3C-SiC (space group F-43m), carbon-site iridium, q = +1, n_def = 1 × 10²⁰ cm⁻³, no scattering by free carriers by HSE06 (partly with r2SCAN force constants) + T-matrix and Boltzmann transport (remark: the same calculation in r2SCAN missed its lab check on dopants that give free carriers; the defect's scattering is probably a little low; from a small supercell, whose images affect the defect strongly) → mean phonon-defect scattering rate from the force-constant change alone (2 THz) 0.12 ns⁻¹, mean phonon-defect scattering rate from the force-constant change alone (3 THz) 0.67 ns⁻¹, mean phonon-defect scattering rate from the force-constant change alone (4 THz) 2.7 ns⁻¹, mean phonon-defect scattering rate from the force-constant change alone (6 THz) 230 ns⁻¹, mean phonon-defect scattering rate from the force-constant change alone (8 THz) 120 ns⁻¹, mean phonon-defect scattering rate from the force-constant change alone (12 THz) 95 ns⁻¹